{"compound": "AlB2-type TiB2", "space_group": "P6/mmm", "method": "LAK", "mean density of states in a window of roughly ±0.4 eV centred on E_F [states/eV per atom]": 0.127}
{"compound": "AgPt", "space_group": "Pmmn", "system": "2 + 2 superlattice", "method": "DFT-PBE", "remark": "doubtful", "mean density of states in a window of roughly ±0.4 eV centred on E_F [states/eV per atom]": 0.731}